First-principles data

Formula & Space group & Theory & Remark & Energy relative to the composition-weighted average of InN and InAs in their Fm3̄m forms [meV/atom] \\
\hline
In₂AsN & P4/mmm & PBEsol & doubtful: the cell and its end members may not have kept one structure & 434.8 \\